First-principles data

compound & theory & remark & interstitial H E$_{m}$ ∥ [1$\bar{1}$0] [eV] & interstitial H E$_{m}$ ∥ [33$\bar{2}$] [eV] \\
\hline
diffusion of H along the Σ11 (113)[1$\bar{1}$0] symmetric tilt GB in fcc Al & RPBE & the same calculation in r2SCAN missed its lab check & 0.17 & 0.25 \\